- Pd2Au3CuSbSi3 [Pm]: PET-OMat-S (machine-learned potential) (remark: doubtful: the cell and its end members may not have kept one structure) alloy formation enthalpy from the P2/m parent compounds Pd$_2$Au$_3$Cu$_2$Si$_3$ and Pd$_2$Au$_3$Sb$_2$Si$_3$ 12.48 meV/atom